Calculated properties

Rh<sub>4</sub>Co in C2/m, monoclinic by DFT-r2SCAN -> magnetization M 0.5 μ_B/atom
Ni<sub>4</sub>Pt<sub>4</sub>Cu in I4/mmm, tetragonal by PBEsol+DMFT -> largest lasting magnetic moment of any d shell in the paramagnetic regime 0.396 Bohr magnetons, max. instantaneous d moment 1.052 Bohr magnetons, quasiparticle mass enhancement factor m*/m<sub>b</sub> 1.857
Hf<sub>2</sub>ZrTiSe<sub>8</sub> in C2/m, monoclinic, 2D sheet, 3 layers thick by r²SCAN+D3(BJ) -> EA 5.4 eV
V<sub>2</sub>Ru<sub>2</sub>Ga in Cmcm, orthorhombic by DFT-HSE06 -> calculated E<sub>gap</sub> 0.0 eV
WMo2Se2Te4 in P3m1, P substituting for Te (site 2 of 4), 1 in 28 by r²SCAN+rVV10 -> lattice parameter a 3.446 Å, unit-cell edge length c 21.45 Å, average of the 3 shortest interatomic distances from the doping site 2.372 Å, atomic volume change ΔΩ/Ω<sub>0</sub> -0.474 %
Ba<sub>4</sub>O<sub>3</sub> in P-43m, cubic by GW (G0W0@r²SCAN) -> calculated width of the largest electronic gap close to E<sub>F</sub> 0.901 eV, calculated occupied-unoccupied gap 0.283 eV
Ba<sub>2</sub>PtAl<sub>2</sub> in R-3m, rhombohedral, (11-20) face, 8.6 Å thick film by DFT-r2SCAN -> electronic density of states near the Fermi level (within about 0.2 eV) 0.848 states/eV per atom
V<sub>2</sub>Au<sub>3</sub> in P4/nmm, tetragonal by DFT-HSE06 (remark: doubtful: it includes the strain energy of another functional's geometry) -> ΔH<sub>f</sub> -0.1 eV per atom